DFT results

When the aqueous equilibrium [Ga(C6H6O7)(H2O)4]⁺ ⇌ [Ga(C6H5O7)(H2O)3] + H2O + H⁺ (ligand, in any protonation state: citrate) is calculated with r2SCAN-D4/SMD//B3LYP-D4 with no outer waters and a literature proton hydration energy (remark: the same calculation in ωB97M-V/SMD missed its lab check; the method's mean absolute error on like measurements is 4.0 log units), the −log₁₀ K_a (T = 25 °C) is -0.9.
We ran ωB97M-V/SMD//B3LYP-D4 on F⁻-mediated aqueous Si–N bond hydrolysis in the Si(OH)3-NH2 cluster model of SiN_x (plus 3 explicit H2O, etchant conc. 1 M, proceeding associatively) (remark: this method missed its lab check; the change with temperature is unreliable; a lower path may exist; ωB97M-V's Si-N barriers are far below those from measured etch rates) and found that its ΔG‡ at 80 °C (maximum rise in G from the reactants or any prior minimum) is 68.6 kJ mol⁻¹ and its log₁₀(k_TST/s⁻¹) per bond (80 °C, [etchant] = 1 M) is 2.7.